thermal (plasma-free) ALD of Ir on Ir(100), Ir(CH₂CHCH₂)(CO)₃ + O₃ chemistry, doses: 10 Pa for 2 s then 100 Pa for 10 s, with 5 s purges / a mean-field microkinetic model on optB88-vdW//rev-vdW-DF2 (worse than guessing on published processes) (remark: this model missed its lab check; the precursor already loosens a ligand as it lands; the model has no sink for the precursor's carbon, so any that stays limits growth) / lowest temperature of the ALD window (scanned from 50 to 400 °C) 175 °C
ABC-type thermal ALD of Pt on Pt(111) (A = Pt(CH₂CHCH₂)₂, B = O₂, C = NH₃), doses: 10 Pa for 2 s then 100 Pa for 10 s then 100 Pa for 10 s, with 5 s purges / a mean-field microkinetic model on r²SCAN+rVV10//rev-vdW-DF2 (worse than guessing on published processes) (remark: this model missed its lab check; the precursor already loosens a ligand as it lands; the model has no sink for the precursor's carbon, so any that stays limits growth; near this end, growth that counts as self-limited may still rise with the dose) / lowest temperature of the ALD window (scanned from 50 to 400 °C) 300 °C
thermal Ni ALD on Ni(111) with Ni(tmeda)Cl₂ as the precursor and (CH₃)₂NNH₂ as the co-reactant, doses: 10 Pa for 2 s then 100 Pa for 10 s, with 5 s purges, tmeda: tetramethylethylenediamine / a mean-field microkinetic model on optB88-vdW//rev-vdW-DF2 (worse than guessing on published processes) (remark: this model missed its lab check; the model has no sink for the precursor's carbon, so any that stays limits growth) / lowest temperature of the ALD window (scanned from 50 to 400 °C) 300 °C
thermal ALD of Rh on Rh(100) from Rh(CH2CHCHCH2)Cp, then O2, doses: 10 Pa for 2 s then 100 Pa for 10 s, with 5 s purges / a mean-field microkinetic model on rev-vdW-DF2 (worse than guessing on published processes) (remark: this model missed its lab check; the precursor already loosens a ligand as it lands; the model has no sink for the precursor's carbon, so any that stays limits growth; saturation is unsure, as dense layers rebuild the surface; the precursor may go on decomposing, so the real window may end far lower; the film may be impure; near this end, the cycles swing, perhaps falsely, and their mean is taken) / lowest temperature of the ALD window (scanned from 50 to 400 °C) 175 °C
thermal ALD of TiSi₂ on Si/Ti-terminated C54-TiSi₂(131) (axes a < b < c) from TiI₄, then SiH₃Cl, doses: 10 Pa for 2 s then 100 Pa for 10 s, with 5 s purges / a mean-field microkinetic model on rev-vdW-DF2 (worse than guessing on published processes) (remark: this model missed its lab check; some by-products' volatility is assumed; saturation is unsure, as dense layers rebuild the surface; rests on which adsorbates are assumed to crowd each other; by-products leave only because the model's crowding weakens their binding; the window has gaps) / lowest temperature of the ALD window (scanned from 50 to 400 °C) 275 °C / highest temperature of the ALD window (scanned from 50 to 400 °C) 400 °C
thermal CpCo(CO)2/O₂ ALD of Co on Co(0001), doses: 10 Pa for 2 s then 100 Pa for 10 s, with 5 s purges / a mean-field microkinetic model on r²SCAN+rVV10//rev-vdW-DF2 (worse than guessing on published processes) (remark: this model missed its lab check; the growth of metal is probably false, as such processes give oxides; the model has no sink for the precursor's carbon, so any that stays limits growth) / lowest temperature of the ALD window (scanned from 50 to 400 °C) 325 °C
thermal ALD of TiN on N/Ti-terminated TiN(100) from Ti(C6H6)2, then (CH3)2NNH2, doses: 10 Pa for 2 s then 100 Pa for 10 s, with 5 s purges / a mean-field microkinetic model on optB88-vdW//rev-vdW-DF2 (worse than guessing on published processes) (remark: this model missed its lab check; the model lacks some of a nitride's states, so a lack of growth may be false; growth from the precursor alone may be false; the model has no sink for the precursor's carbon, so any that stays limits growth) / lowest temperature of the ALD window (scanned from 50 to 400 °C) 300 °C
Cu(acac)2/O₂ thermal ALD process for Cu on Cu(111), doses: 10 Pa for 2 s then 100 Pa for 10 s, with 5 s purges, acac: acetylacetonate / a mean-field microkinetic model on rev-vdW-DF2 (worse than guessing on published processes) (remark: this model missed its lab check; the growth of metal is probably false, as such processes give oxides; the precursor already loosens a ligand as it lands; the model has no sink for the precursor's carbon, so any that stays limits growth; saturation is unsure, as dense layers rebuild the surface; rests on which adsorbates are assumed to crowd each other; the precursor may go on decomposing, so the real window may end far lower; the film may be impure) / lowest temperature of the ALD window (scanned from 50 to 400 °C) 100 °C